DFT results

| Crystal | System | Method | Remark | Shortest bond length Ga-O [Å] | Longest bond length Ga-O [Å] | Bond length Ga-N (to the adsorbate) [Å] |
|---|---|---|---|---|---|---|
| a-InGaZnO4 (6.9 OH/nm²) | surface Ga atom (bonded to 3 O, and to N of the adsorbate; 1.0 Å below the adsorbate-free surface's top heavy atom) beside reacted Ta(NMe2)5 (turned into C10H31N5Ta (with H from the slab, on Ga and O)), adsorbate coverage of 0.86 per nm² | r2SCAN+rVV10 | one small patch, and a learned potential made the glass; the surface is metastable, as it has a lower form; other products may be lower | 1.83 | 1.89 | 1.98 |